- orthorhombic Mn₂NiP₃O₉F₃ (space group P2₁2₁2₁): r²SCAN+rVV10 maximum local magnetic moment 4.12 μB, saturation magnetic polarisation J_s 0.00 T, energy advantage of parallel spin alignment over the best alternative arrangement -7 meV per magnetic atom
- hexagonal NiZrP (space group P6₃/mmc), (10-12) surface, spin-restricted: r2SCAN γ_surf 1.9 J/m²
- MgZrF6 (space group R-3): HSE06 calculated E_g^dir 9.25 eV
- NaV2HSe2 (space group C2/m): HSE06 maximum local magnetic moment 1.86 μB, saturation magnetic polarisation J_s 0.00 T